TiVIr$_2$ in No. 63, (131) surface plane; r2SCAN; surface energy 2.91 J m-2
Th$_4$Si$_3$S in No. 139, (001) surface plane; r2SCAN; surface energy 0.96 J m-2